Computed values

crystal & space group & theory & remark & result \\
\hline
Zn3BeS4 & P-43m & HSE06 & - & shear modulus (Hill average) 40.80 GPa; Young's modulus (Hill average) 104.7 GPa; elastic constant C11 115.8 GPa; elastic constant C12 62.60 GPa; elastic constant C44 54.35 GPa; Poisson's ratio (Hill average) 0.283 \\
NiCo3Rh8Mo4 & Cm & MACE-MPA-0 (machine-learned potential) & - & shear modulus (Hill average) 132.7 GPa; Young's modulus (Hill average) 343.1 GPa; highest zone-centre vibration of the computed cell 240.3 cm⁻¹; energy of mixing from MoRh2Co and MoRh2Ni in the Amm2 structure -2.536 meV/atom; Poisson's ratio (Hill average) 0.293; longitudinal speed of sound in a polycrystal 6.416 km/s \\
Al2ScY3N6 & C2/m & PBEsol & - & shear modulus (Hill average) 106.1 GPa; Young's modulus (Hill average) 262.6 GPa; energy of mixing from Sc2AlN3 and Y2AlN3 in the C2/m structure 40.31 meV/atom; Poisson's ratio (Hill average) 0.238; longitudinal speed of sound in a polycrystal 7.753 km/s; transverse speed of sound in a polycrystal 4.547 km/s \\
Ga4PBi3 & P-43m & PET-OMat-S (machine-learned potential) & - & shear modulus (Hill average) 20.45 GPa; Young's modulus (Hill average) 52.43 GPa; elastic constant C11 59.61 GPa; elastic constant C12 30.33 GPa; elastic constant C44 25.58 GPa; Poisson's ratio (Hill average) 0.282 \\
Ga12Sn3Sb6Te2S & Fmm2 & MACE-MPA-0+D3(BJ) (machine-learned potential) & - & shear modulus (Hill average) 18.85 GPa; Young's modulus (Hill average) 50.14 GPa; highest zone-centre vibration of the computed cell 229.8 cm⁻¹; energy of mixing from Ga4SnSb2Te and Ga4SnSb2S in the Fmm2 structure 2.123 meV/atom; Poisson's ratio (Hill average) 0.330; longitudinal speed of sound in a polycrystal 3.705 km/s \\
Pd4Zr3HfGe4 & Cm & PET-OMAD-S (machine-learned potential) & - & shear modulus (Hill average) 58.28 GPa; Young's modulus (Hill average) 153.6 GPa; highest zone-centre vibration of the computed cell 242.7 cm⁻¹; energy of mixing from ZrPdGe and HfPdGe in the P63mc structure -1.319 meV/atom; Poisson's ratio (Hill average) 0.318; longitudinal speed of sound in a polycrystal 4.820 km/s \\
Ag2MgGeO4 & I-4 & r²SCAN & doubtful: the cell is unstable against strain in DFT & shear modulus (Hill average) 11.52 GPa; Young's modulus (Hill average) 33.33 GPa; elastic constant C11 123.7 GPa; elastic constant C12 112.0 GPa; elastic constant C13 92.72 GPa; elastic constant C33 108.6 GPa \\
In2IrO6 & P42/mnm & MACE-MPA-0 (machine-learned potential) & - & shear modulus (Hill average) 52.11 GPa; Young's modulus (Hill average) 140.3 GPa; elastic constant C11 180.7 GPa; elastic constant C12 136.2 GPa; elastic constant C13 116.4 GPa; elastic constant C33 285.4 GPa \\
CuRb2Cs3Sb2 & R-3m & r²SCAN & - & shear modulus (Hill average) 6.91 GPa; Young's modulus (Hill average) 17.98 GPa; elastic constant C11 28.81 GPa; elastic constant C12 10.88 GPa; elastic constant C13 4.25 GPa; elastic constant C33 39.37 GPa \\
SnCd2S2Se & P3m1 & PET-OMat-S (machine-learned potential) & - & shear modulus (Hill average) 24.29 GPa; Young's modulus (Hill average) 63.87 GPa; elastic constant C11 87.90 GPa; elastic constant C12 43.24 GPa; elastic constant C13 40.65 GPa; elastic constant C33 93.00 GPa \\
VMg2Br6 & C2/m & PET-OMat-S+D3(BJ) (machine-learned potential) & - & shear modulus (Hill average) 12.36 GPa; Young's modulus (Hill average) 31.53 GPa; Poisson's ratio (Hill average) 0.276 \\
Al2InP2As & P63mc & PET-OMat-S (machine-learned potential) & - & shear modulus (Hill average) 35.08 GPa; Young's modulus (Hill average) 89.71 GPa; elastic constant C11 113.3 GPa; elastic constant C12 44.19 GPa; elastic constant C13 39.52 GPa; elastic constant C33 136.3 GPa \\
Sn2CaTe3 & P-3m1 & MACE-MPA-0 (machine-learned potential) & - & shear modulus (Hill average) 21.10 GPa; Young's modulus (Hill average) 53.28 GPa; elastic constant C11 62.95 GPa; elastic constant C12 18.81 GPa; elastic constant C13 28.57 GPa; elastic constant C33 59.58 GPa \\
CdHg3Zn2S6 & P3m1 & PBEsol & - & shear modulus (Hill average) 19.80 GPa; Young's modulus (Hill average) 53.87 GPa; elastic constant C11 87.06 GPa; elastic constant C12 50.87 GPa \\
Cd2Zn2Se3Te & R3m & SevenNet-0 (machine-learned potential) & - & shear modulus (Hill average) 15.18 GPa; Young's modulus (Hill average) 40.98 GPa; elastic constant C11 68.87 GPa; elastic constant C12 34.92 GPa; elastic constant C13 31.74 GPa; elastic constant C33 75.78 GPa \\
GaAu2MgBa & I-4m2 & PET-MAD-S 1.6 (machine-learned potential) & doubtful: it relaxed to a cell whose proportions differ from the given one's by over 8% & shear modulus (Hill average) 17.87 GPa; Young's modulus (Hill average) 48.71 GPa; elastic constant C11 88.79 GPa; elastic constant C12 40.27 GPa; elastic constant C13 52.11 GPa; elastic constant C33 67.98 GPa \\